Calculated properties

Crystal & Space group & Case & Functional & Remark & Surface energy [J/m²] \\
\hline
Sc$_{2}$N(11$\bar{2}$0) slab & R$\bar{3}$m & 9.6 Å film & SOGGA & doubtful: it includes the strain energy of another functional's geometry & 1.88 \\
PtAg(010) slab & Pmmn & 4.7 Å film & PET-OMAD-S (machine-learned potential) & - & 1.31 \\